Computed values

Task: estimate the DFT (r2SCAN) result for Mn₄FeCo₁₀Ge₅ (space group R3̄m, rhombohedral).
Answer: Mn 3d orbital occupancy per atom 5.8, manganese 3d band centre (filled states only, Fermi level at zero) -2.45 eV, Fe 3d orbital occupancy per atom 6.6, iron 3d band centre (filled states only, Fermi level at zero) -3.47 eV, Co 3d orbital occupancy per atom 8.0 and cobalt 3d band centre (filled states only, Fermi level at zero) -2.09 eV